Calculated properties

When B2 Co2 La1 (space group I4/mmm) ((001) in-plane biaxial strain of -3%) is calculated with MACE-MPA-0 (machine-learned potential), the E(ε) − E(0) is 20.62 meV atom⁻¹ and the ⟨σ∥⟩ (tension positive) is -8.590 GPa. We ran PET-MAD-S 1.6 (machine-learned potential) on Al5 As1 N2 P1 Sb1 (space group Cm) and found that its B0 is 86 GPa. We ran PBEsol on AuTaF6 (space group P42/mcm) (remark: doubtful) and found that its hole effective mass mh* harmonically averaged over directions is 2.188 m_0. When C1 Ca2 Ge2 Os2 (space group C2/m) is calculated with r2SCAN, the V/N is 18.2 Å^3/atom.